β-PbF2(331), outermost layer F, subsurface Pb, from the bulk band edges; hybrid DFT (HSE06); IP: 7.2 eV
Ca3BN3(210) (P4/mmm, #123), outermost layer half a plane of Ca2N, subsurface CaBN2, from the bulk band edges; hybrid DFT (HSE06); IP: 2.5 eV
Cd3Te2Se(101) (Cc, #9), outermost layer Cd, subsurface CdTe2Se, from the bulk band edges; r2SCAN+rVV10; IP: 5.6 eV
Ba2MnO3(010) (C2/c, #15), outermost layer half a plane of Mn4O2, subsurface 2 O, from the bulk band edges; hybrid DFT (HSE06); IP: 3.7 eV